In experiments on SiO2 (P41212), the formation enthalpy is -909.5 kJ/mol (α-cristobalite, 298 K).
Task: estimate the DFT-LDA result for alpha-cristobalite SiO₂ (P4₁2₁2, no. 92).
Answer: formation energy -3.14 eV per atom